At the transition-state theory on r2SCAN+rVV10 level, the reaction Mo(PhEt)2 → Mo(PhEt)* + PhEt (Mo(PhEt)2 = bis(ethylbenzene)molybdenum) on a-WO3 surface (4.1 OH nm⁻²) representing the native oxide of tungsten (surface cell area 1.46 nm², p = 10 Pa) (remark: this method missed its lab check on sticking probabilities; a lower path may exist; an electron probably moves on adsorption; an upper limit; from a constrained structure, not a true saddle; its electronic state is in doubt; one patch of a glass that a learned potential made; the adsorbed molecule is an ion; with estimated vibrations) shows a log10 of the net rate per site in s⁻¹ at 150 °C, ignoring competing reactions of -2.2, a log10 of the net rate per site in s⁻¹ at 250 °C, ignoring competing reactions of 0.3, a log10 of the net rate per site in s⁻¹ at 350 °C, ignoring competing reactions of 0.8 and a log10 of the net rate per site in s⁻¹ at 450 °C, ignoring competing reactions of 0.3. At the transition-state theory on optB88-vdW//r2SCAN+rVV10 level, the reaction O-H* + Hf(MeCp)2Me(OMe) → O-Hf(MeCp)2(OMe)* + CH4 (Hf(MeCp)2Me(OMe) = methoxo(methyl)bis(methylcyclopentadienyl)hafnium) on dried amorphous SiO2, with strained, exposed Si and 1.4 free OH per nm² (1.45 nm² cell, gas at 10 Pa) (remark: r2SCAN+rVV10 missed its lab check on sticking probabilities; one patch of a glass that a learned potential made; the slab has a lower form; with estimated vibrations) shows a log10 of the net rate per site in s⁻¹ at 150 °C, ignoring competing reactions of -6.2, a log10 of the net rate per site in s⁻¹ at 250 °C, ignoring competing reactions of -2.6, a log10 of the net rate per site in s⁻¹ at 350 °C, ignoring competing reactions of -1.0 and a log10 of the net rate per site in s⁻¹ at 450 °C, ignoring competing reactions of -1.5. At the transition-state theory on rev-vdW-DF2//r2SCAN+rVV10 level, tris(acetylacetonato)ruthenium adsorbed on a full inhibitor layer of aniline (bound by aniline → C6H6N* + ½ H2; 1.9 per nm²) on bare (0001) face of ruthenium (surface cell area 1.57 nm², p = 10 Pa) (remark: not checked against measurements; it binds more strongly between the inhibitors; rates may be too high at low temperature; with estimated vibrations) shows a log10 θ_mol,eq (fractional, non-reactive) at 250 °C of -8.1. At the transition-state theory on HSE06-D3(BJ)//r2SCAN+rVV10 level, the reaction CoCp(CO)2 → Co(C5H5)(CO)* + CO (CoCp(CO)2 = dicarbonyl(cyclopentadienyl)cobalt) on a-HfO2 with a surface OH coverage of 6.7 per nm² (surface cell area 1.19 nm², p = 10 Pa) (remark: r2SCAN+rVV10 missed its lab check on sticking probabilities; a higher saddle may lie on the way; one patch of a glass that a learned potential made; other bonds change too; the saddle may be that of another motion) shows an activation energy for reaction out of the adsorbed state from the Arrhenius equation at 250 °C of 1.44 eV, a log10[k(250 °C)/s⁻¹] for the adsorbed precursor state reacting of -0.8, a common logarithm of the rate coefficient for the reverse process (per second) at 250 °C of 7.5 and a log10 of the reactive sticking probability at 250 °C of -9.0. According to transition-state theory on rev-vdW-DF2//r2SCAN+rVV10, MoCl5 adsorbed on a full inhibitor layer of butanal (bound by butanal → C4H7O* + ½ H2; 4.0 per nm²), less one molecule per cell, on bare (110) face of tungsten (surface cell area 1.48 nm², p = 10 Pa) (remark: not checked against measurements; the inhibitors move aside, over an unknown barrier; with estimated vibrations) has a log10 θ_mol,eq (fractional, non-reactive) at 400 °C of 0.0. At the transition-state theory on optB88-vdW//r2SCAN+rVV10 level, the reaction [C4H10N]* + Mo(CO)6 → [C4H10N]Mo(CO)5* + CO at a full inhibitor layer of butylamine (bound by BuNH2 → C4H10N* + ½ H2; 5.6 per nm²), less one molecule per cell, on pristine TiN(100) (surface cell area 1.78 nm², p = 10 Pa) (remark: not checked against measurements; from a constrained structure, not a true saddle; with estimated vibrations) shows an activation energy for reaction out of the adsorbed state from the Arrhenius equation at 250 °C of 1.78 eV, a log10[k(250 °C)/s⁻¹] for the adsorbed precursor state reacting of -4.0, a common logarithm of the rate coefficient for the reverse process (per second) at 250 °C of 3.7 and a log10 of the reactive sticking probability at 250 °C of -18.4. At the r2SCAN+rVV10 level, the reaction Ru(chd)(CO)2* + H2 → Ru(chd)(CO)(H2)* + CO on amorphous Al2O3 at an OH density of 7.2 per nm² with adsorbed Ru(chd)(CO)2*, formed by loss of CO from Ru(chd)(CO)3 (cell footprint 1.11 nm²) (remark: not checked against measurements; one patch of a glass that a learned potential made; the ligand could probably leave far faster unaided; the slab has a lower form) shows a barrier height measured from the adsorbed state of 1.89 eV and a transition-state energy relative to the separated reactants of 1.78 eV. According to transition-state theory on r2SCAN+rVV10, Mo(CO)6 adsorbed on a full inhibitor layer of (dimethylamino)dimethyl(octyl)silane (bound by SiMe2(nOct)(NMe2) → SiC12H28N* + ½ H2; 2.6 per nm²) on bare (110) face of molybdenum (cell footprint 1.54 nm²) (remark: not checked against measurements; with estimated vibrations) has an Arrhenius activation energy for molecular desorption (250 °C) of 0.43 eV, a base-10 logarithm of the rate constant for desorption of the intact molecule in s⁻¹ at 150 °C of 11.2 and a base-10 logarithm of the rate constant for desorption of the intact molecule in s⁻¹ at 350 °C of 12.9. At the rev-vdW-DF2//r2SCAN+rVV10 level, the reaction O-[C3H9Si]* + MoCl5 → O-MoCl4* + [C3H9Si]Cl at a full inhibitor layer of (dimethylamino)trimethylsilane (bound by SiMe3(NMe2) + H* → SiC3H9* + C2H7N; 3.4 per nm²) on OH/H-terminated Si(100)-(2×1) (one of each per dimer, all OH on the same side of the dimer row) (cell footprint 1.18 nm²) (remark: not checked against measurements; an electron may have moved between the precursor and the surface; from a constrained structure, not a true saddle) shows a transition-state energy relative to the separated reactants of 3.92 eV and a barrier height measured from the adsorbed state of 4.53 eV. According to transition-state theory on rev-vdW-DF2//r2SCAN+rVV10, the reaction [C4H10O3Si]H* + MoCl5 → [C4H10O3Si]MoCl4* + HCl at a full inhibitor layer of butyltrihydroxysilane (bound by Si(nBu)(OH)3 + NH2* → SiC4H11O3* + NH3; 3.4 per nm²) on amorphous Si3N4 with surface densities of 4.3 NH2 and 4.3 NH per nm² (surface cell area 1.16 nm², p = 10 Pa) (remark: not checked against measurements; from a constrained structure, not a true saddle; its edge-sharing tetrahedra may be unusually reactive; its electronic state is in doubt; one patch of a glass that a learned potential made; the slab has a lower form; with estimated vibrations) has a log10 of the net rate per site in s⁻¹ at 250 °C, ignoring competing reactions of -6.5, a log10 of the net rate per site in s⁻¹ at 400 °C, ignoring competing reactions of -5.5 and a log10 of the net rate per site in s⁻¹ at 550 °C, ignoring competing reactions of -4.9. At the r2SCAN+rVV10 level, the reaction O-H* + Hf(NMe2)4 → O-Hf(NMe2)3* + HNMe2 (Hf(NMe2)4 = tetrakis(dimethylamido)hafnium) at a full inhibitor layer of (dimethylamino)trimethylsilane (bound by SiMe3(NMe2) + H* → SiC3H9* + C2H7N; 2.8 per nm²), less one molecule per cell, on wurtzite CoO(0001) with 5.7 bridging OH per nm² (a model of native cobalt oxide) (cell footprint 1.40 nm²) shows a reacting H···N separation at the transition state of 1.39 angstrom, a reacting Hf···O separation at the transition state of 2.13 angstrom, a shortest of the 3 reacting O–H distances at the transition state of 0.99 angstrom, a longest of the 3 reacting O–H distances at the transition state of 1.71 angstrom and a reacting Hf···N separation at the transition state of 2.28 angstrom. According to optB88-vdW//r2SCAN+rVV10, the reaction aniline → NHPh* + H* (by N-H scission) on unpassivated (111)-oriented CoSi2 with a terminal Si-Co-Si trilayer (cell footprint 1.10 nm²) (remark: r2SCAN+rVV10 missed its lab check on barriers) has a barrier height measured from the adsorbed state of 0.96 eV and a transition-state energy relative to the separated reactants of -0.11 eV. According to r2SCAN+rVV10, the reaction Ru(acac)2(CO)2 → C12H13O6Ru* + H* (by C-H scission; Ru(acac)2(CO)2 = bis(acetylacetonato)dicarbonylruthenium) on bare (111) face of copper (cell footprint 1.48 nm²) (remark: this method missed its lab check on barriers) has a transition-state energy relative to the separated reactants of -0.25 eV. At the optB88-vdW//r2SCAN+rVV10 level, the reaction Ru(EtCp)2 → C14H17Ru* + H* (by C-H scission; Ru(EtCp)2 = bis(ethylcyclopentadienyl)ruthenium) at a full inhibitor layer of acetic acid (bound by AcOH + OH* → C2H3O2* + H2O; 4.1 per nm²) on amorphous MoO3 slab with a surface OH density of 4.1 per nm², modeling the native oxide on molybdenum (cell footprint 1.46 nm²) (remark: not checked against measurements; a structure isn't fully relaxed; one patch of a glass that a learned potential made; other bonds change too; the reference layer relaxed to a lower form) shows a transition-state energy relative to the separated reactants of -0.13 eV, a transition-state energy difference between the inhibited and uninhibited surfaces (inhibited − uninhibited, each at its best site) of 0.00 eV and a reaction energy from the separated reactants to the adsorbed products of -0.36 eV.